Computed values

## Cu6In3Nb2Ta in Cmmm, orthorhombic
BEEF-vdW results
density of states within about 0.4 eV of the Fermi energy: 0.518 states/eV per atom

## CaGeZn in Cmcm, orthorhombic
DFT-HSE06 results
density of states within about 0.4 eV of the Fermi energy: 0.169 states/eV per atom

## AgCuIn2Ni in Cm, monoclinic
HISS+SOC results
density of states within about 0.4 eV of the Fermi energy: 0.332 states/eV per atom

## N2NiPtSr4Zn2 in I4/mmm, tetragonal
MS-B86bl results
density of states within about 0.4 eV of the Fermi energy: 0.662 states/eV per atom
mixing energy relative to Sr2NiZnN and Sr2PtZnN in the P4/mmm structure: -7.315 meV/atom